Calculated properties

formula; symmetry; system; theory; remark; formation enthalpy [eV]
Nb8Pd; #139; neutral H in an interstitial position, 27-atom supercell, Pd-rich conditions; DFT (PBEsol); -; -0.37
TaNb2MoS8; #25; neutral Nb vacancy (site 1 of 2), 24-atom supercell, referenced to the pure elements; LAK; doubtful: it includes the strain energy of another functional's geometry; 5.75
Zr7As4; #2; neutral As self-interstitial, 44-atom supercell, Zr-rich conditions; r2SCAN meta-GGA; -; 4.30
Ga3Al3NAs5; #6; neutral Al vacancy (next to 2 N), 24-atom supercell, referenced to the pure elements; DFT (PBEsol); -; 2.94
Sc4Sb2PS; P2/m; neutral S-on-P antisite, 32-atom cell, from the pure elements; PET-OMAD-S (machine-learned potential); -; -0.84
Ge4SSe3; #7; neutral Ge vacancy (site 4 of 4), 32-atom supercell, referenced to the pure elements; PET-OMat-S (machine-learned potential); doubtful: it includes the strain energy of another functional's geometry; 1.08
Mo2SeTe3; -; neutral Te vacancy (site 1 of 3) in a sheet, 36-atom cell, from the pure elements; HSE06 hybrid DFT; doubtful: it includes the strain energy of another functional's geometry; 2.53
Zr2Ti3C5; #166; neutral Zr vacancy, 40-atom supercell, referenced to the pure elements; DFT (PBEsol); -; 9.26
ScHfN2; #166; neutral Sc vacancy, 28-atom supercell, referenced to the pure elements; DFT (PBEsol); -; 4.25
La2MnAu3Ge4; P-4m2; neutral Ge-on-Au antisite (4-fold site), 30-atom cell, from the pure elements; HSE06 hybrid DFT; doubtful: it includes the strain energy of another functional's geometry; 1.61
zinc-blende titanium monocarbide; -; neutral Cu in an interstitial position, 54-atom supercell, Ti-rich conditions; DFT (PBEsol); doubtful; -0.80
NaLiBe2P2; #164; neutral Li vacancy, 54-atom supercell, referenced to the pure elements; SCAN; doubtful: it includes the strain energy of another functional's geometry; 2.63
In3Ga3P4As2; #25; neutral P-on-As antisite defect (next to 4 In), 24-atom supercell, referenced to the pure elements; HSE06 hybrid DFT; doubtful: it includes the strain energy of another functional's geometry; -0.05
TaMo10; C2/m; neutral Ta-on-Mo antisite (site 3 of 5), 33-atom cell, Ta-rich; r2SCAN meta-GGA; -; -0.60
Mg4Pt2PdAg; R-3m; neutral Pd vacancy, 32-atom cell, from the pure elements; r2SCAN meta-GGA; -; 1.17
Ga5Al2As7; #44; neutral Ga vacancy (site 1 of 3), 28-atom supercell, referenced to the pure elements; DFT (PBEsol); doubtful; 3.27
PdCu2; #139; neutral Cu-on-Pd antisite defect, 27-atom supercell, Pd-rich conditions; r2SCAN+SOC; -; 0.60
In3Al3N5P; #8; neutral Al vacancy (site 2 of 3), 36-atom supercell, referenced to the pure elements; DFT-LDA; doubtful: it includes the strain energy of another functional's geometry; 5.26
Ba4Sn2Bi5; #2; neutral Sn vacancy, 33-atom supercell, referenced to the pure elements; MACE-MPA-0 (machine-learned potential); -; 0.53
In4Al3PAs6; #160; neutral As vacancy (site 4 of 6), 42-atom supercell, referenced to the pure elements; HSE06 hybrid DFT; doubtful: it includes the strain energy of another functional's geometry; 2.78
BeCdHgS3; #156; neutral S vacancy (next to 3 Cd and 1 Hg), 24-atom supercell, referenced to the pure elements; r2SCAN meta-GGA; doubtful; 1.67
Ca4Al3Si; Pmm2; neutral Ca vacancy (next to 3 Al and 4 Si), 32-atom cell, from the pure elements; HSE06 hybrid DFT; doubtful: it includes the strain energy of another functional's geometry; 2.65
Y8As4P3S; #166; neutral As-on-P antisite defect, 32-atom supercell, referenced to the pure elements; PET-OMAD-S (machine-learned potential); -; 0.24
Y3Au7Ga4; #2; neutral Y vacancy (site 2 of 2), 28-atom supercell, referenced to the pure elements; r2SCAN+SOC; doubtful: it includes the strain energy of another functional's geometry; 3.58